MACE-MPA-0 (machine-learned potential) predicts that BaAg2P2 (space group I4/mmm) has a shear modulus (Hill average) of 36.00 GPa, a Young's modulus (Hill average) of 91.55 GPa, an elastic constant C11 of 118.8 GPa, an elastic constant C12 of 35.05 GPa, an elastic constant C13 of 46.95 GPa and an elastic constant C33 of 105.8 GPa.
SevenNet-l3i5+D3(BJ) (machine-learned potential) predicts that CsRbBi2F8 (space group C2) has a shear modulus (Hill average) of 11.68 GPa, a Young's modulus (Hill average) of 31.20 GPa, a Poisson's ratio (Hill average) of 0.335, a longitudinal speed of sound in a polycrystal of 2.885 km/s, a transverse speed of sound in a polycrystal of 1.437 km/s and an elastic Debye temperature of 179.0 K.
PET-MAD-S 1.6 (machine-learned potential) gives BaSrSbCl (space group R3m) a shear modulus (Hill average) of 13.72 GPa, a Young's modulus (Hill average) of 34.72 GPa, an elastic constant C11 of 44.76 GPa, an elastic constant C12 of 18.86 GPa, an elastic constant C13 of 14.47 GPa and an elastic constant C33 of 37.85 GPa.
SevenNet-l3i5 (machine-learned potential) predicts that TaNbMo2 (space group Fm-3m) has a shear modulus (Hill average) of 44.10 GPa, a Young's modulus (Hill average) of 124.1 GPa, an energy relative to the P4/mmm structure of 1.15 meV/atom, a Poisson's ratio (Hill average) of 0.407, a longitudinal speed of sound in a polycrystal of 4.971 km/s and a transverse speed of sound in a polycrystal of 1.970 km/s.
PET-OMat-S (machine-learned potential) predicts that NbPt (space group P4/mmm) has a shear modulus (Hill average) of 114.8 GPa, a Young's modulus (Hill average) of 293.8 GPa, an elastic constant C11 of 445.2 GPa, an elastic constant C12 of 70.97 GPa, an elastic constant C13 of 142.3 GPa and an elastic constant C33 of 404.9 GPa.
MACE-MPA-0+D3(BJ) (machine-learned potential) predicts that Cd2TiO4 (space group C2/m) has a shear modulus (Hill average) of 41.75 GPa, a Young's modulus (Hill average) of 113.2 GPa, a Poisson's ratio (Hill average) of 0.356, a longitudinal speed of sound in a polycrystal of 5.324 km/s, a transverse speed of sound in a polycrystal of 2.519 km/s and an elastic Debye temperature of 367.2 K.
DFT (PBEsol) gives Cd2MnSe3 (space group P63mc) (remark: not the ground state) a shear modulus (Hill average) of 14.02 GPa, a Young's modulus (Hill average) of 38.66 GPa, an elastic constant C11 of 73.42 GPa, an elastic constant C12 of 46.78 GPa, an elastic constant C13 of 39.18 GPa and an elastic constant C33 of 80.39 GPa.
DFT (PBEsol) gives Mg3Zn2O5 (space group C2/m) a shear modulus (Hill average) of 98.34 GPa, a Young's modulus (Hill average) of 246.9 GPa, a Poisson's ratio (Hill average) of 0.255, a longitudinal speed of sound in a polycrystal of 7.768 km/s and a transverse speed of sound in a polycrystal of 4.452 km/s.
PET-OMat-S (machine-learned potential) predicts that MnPt2 (space group Immm) (remark: not the ground state) has a shear modulus (Hill average) of 60.77 GPa, a Young's modulus (Hill average) of 157.0 GPa, a Poisson's ratio (Hill average) of 0.291, a longitudinal speed of sound in a polycrystal of 3.546 km/s, a transverse speed of sound in a polycrystal of 1.924 km/s and an elastic Debye temperature of 259.1 K.
MACE-MPA-0+D3(BJ) (machine-learned potential) predicts that BaNbSbO6 (space group Cm) has a shear modulus (Hill average) of 38.52 GPa, a Young's modulus (Hill average) of 98.99 GPa, a highest zone-centre vibration of the computed cell of 810.0 cm⁻¹, an energy of mixing from BaNb2O6 and BaSb2O6 in the C2/m structure of 17.39 meV/atom, a Poisson's ratio (Hill average) of 0.285 and a longitudinal speed of sound in a polycrystal of 5.015 km/s.
PET-OMat-S (machine-learned potential) predicts that HfTi3Cu2 (space group P4mm) has a shear modulus (Hill average) of 52.08 GPa, a Young's modulus (Hill average) of 136.1 GPa, an elastic constant C11 of 183.5 GPa, an elastic constant C12 of 64.93 GPa, an elastic constant C13 of 101.2 GPa and an elastic constant C33 of 153.1 GPa.
DFT (PBEsol) predicts that Cs3TeO4Cl (space group P-43m) has a shear modulus (Hill average) of 8.17 GPa, a Young's modulus (Hill average) of 21.31 GPa, an elastic constant C11 of 38.03 GPa, an elastic constant C12 of 8.28 GPa and an elastic constant C44 of 5.34 GPa.